Computed values

At the r2SCAN level, vacancy-mediated Li diffusion in hexagonal Ta2AlC in P63/mmc (substituting for Al, as a complex with a vacant Al site) (remark: not checked against measurements) shows a solute–vacancy binding energy (positive = attractive) of -0.16 eV.
At the LAK on r2SCAN geometries level, an In atom (bonded to 6 O; 2.90 Å from the defect) at an O vacancy holding two H (charge +2; as one H on metal and a hydroxyl; the missing O was bonded to 3 Ga; nearest metals Ga at 1.8 Å, Ga at 2.3 Å, Ga at 2.7 Å, Ga at 3.0 Å and Ga at 3.0 Å) in amorphous In-Ga oxide (In:Ga = 1:2) (remark: such values missed their lab check, which had only other elements; a learned potential made the glass) shows a ¹¹⁵In C_Q of -229 MHz.
At the r2SCAN molecular dynamics level, the recoil ejection of Ti from the surface of (100) surface of TiN, initially bare, where 1.4 N per nm² are each replaced by 3 F (outward kick perpendicular to the surface on the Ti atom (4 Ti-N plus 1 Ti-F surface bonds, 2.04 Å below the top atom), 0.71 nm² supercell at 0 K, one trajectory after 9.235 eV recoil) shows an elevation of Ti relative to its starting height at an elapsed time of 87.82 fs of 3.54 Å, an elevation of Ti relative to its starting height at an elapsed time of 107.47 fs of 4.01 Å, an elevation of Ti relative to its starting height at an elapsed time of 132.73 fs of 4.52 Å and an elevation of Ti relative to its starting height at an elapsed time of 160.8 fs of 5.01 Å.
At the HSE06 on r2SCAN geometries level, an In atom (bonded to 6 O at 2.11 to 2.24 Å) in amorphous oxide of In and Zn in the atomic ratio 5:1 (melt-quench model no. 7, without defects) (remark: such values missed their lab check, which had only other elements; a learned potential made the glass) shows a ¹¹⁵In C_Q of 122 MHz.